Computed values

MACE-MPA-0 (machine-learned potential) run on RbBiTe2 [P6_3/mmc] finished: bulk modulus B0 = 21 GPa
GGA-PBEsol run on La3ScO6 [P3m1] (remark: doubtful) finished: directionally averaged hole effective mass (harmonic mean) = 4.234 m_0
GGA-PBEsol run on Ga4NPAs2 [Aem2] finished: energy relative to the I-4 ordering = 0.140 meV/atom
PET-OMat-S (machine-learned potential) run on ordered NaCl0.8Br0.2 [I4/mmm] finished: volume = 24 Å^3/atom